Computed values

Co(Me-amd)2 adsorbed on Co/Si-terminated CoSi(100) precovered with 2.6 N(CH3)2 per nm², 1.56 nm² cell, Me-amd: N,N'-dimethylacetamidinate by rev-vdW-DF2 -> max. C-C bond length (adsorbate) 1.52 Å
Rh(hfac)(CO)2 adsorbed on Rh(111) precovered with 2.5 I per nm², 1.57 nm² cell, hfac: hexafluoroacetylacetonate by rev-vdW-DF2 -> max. C-C bond length (adsorbate) 1.54 Å, longest carbon-fluorine bond length in the adsorbate 1.36 Å